{"formula": "CdF2(111) (Fm-3m)/AgGaS2(110) (I-42d) stack", "xc": "r2SCAN+rVV10 with HSE06 band edges", "valence-band edge of CdF2 above that of AgGaS2 [eV]": -3.60, "conduction-band edge of CdF2 above that of AgGaS2 [eV]": -0.645}
{"formula": "CdF2(110) (Fm-3m)/Ba2TiO4(10-1) (P21/c) stack", "xc": "r2SCAN+rVV10 with HSE06 band edges", "valence-band edge of CdF2 above that of Ba2TiO4 [eV]": -3.25, "conduction-band edge of CdF2 above that of Ba2TiO4 [eV]": -3.79}